Simulation summary

formula & space group & method & calculated band gap [eV] \\
\hline
Y3Pd2Mg & P4/mmm & HISS & 0.00 \\
cubic intermetallic TiNbWAl & F$\bar{4}$3m, no. 216 & HSE & 0.20 \\